Calculated properties

Ag5Au4Zn2 (#10), (10-2) face
functional: r2SCAN meta-GGA
vacuum work function: 4.32 eV

As2CaPd4 (#136), (201) face
functional: r2SCAN meta-GGA
vacuum work function: 4.26 eV

L12 NbZn3, (221) face
functional: DFT (PBEsol)
vacuum work function: 4.08 eV

AgNY3 (#221), (211) face
functional: r2SCAN meta-GGA
vacuum work function: 2.93 eV